Calculated properties

compound  system  functional  remark  result
the reaction ZrBr* + H* → Zr* + HBr* on Si-terminated ZrSi2(021) (axes c < a < b)  -  harmonic transition-state theory on optB88-vdW//rev-vdW-DF2  the same calculation in rev-vdW-DF2 missed its lab check on barriers; the path's real top is probably higher; probably too high; only an estimate, as no saddle converged  log10 k_fwd (s⁻¹ per site, unit coverages) at 200 °C -14.9; log10 k_fwd (s⁻¹ per site, unit coverages) at 300 °C -9.8; log10 k_fwd (s⁻¹ per site, unit coverages) at 400 °C -6.3
reaction CH3OH* → CH2OH* + H* on Rh(211) precovered with 1.7 hfac per nm²  1.78 nm² cell, hfac: hexafluoroacetylacetonate  harmonic transition-state theory on rev-vdW-DF2  this method missed its lab check on clean surfaces' barriers; the layer has a lower arrangement that the search missed; the layer rearranges into a higher form than its reference, and a lower one may exist; the search may have missed a lower arrangement of the layer  lg(k_fwd/s⁻¹) at 200 °C 7.7; lg(k_fwd/s⁻¹) at 300 °C 8.4; lg(k_fwd/s⁻¹) at 400 °C 8.9; base-10 logarithm of the per-site reverse rate constant in s⁻¹ at 300 °C and unit coverages 6.9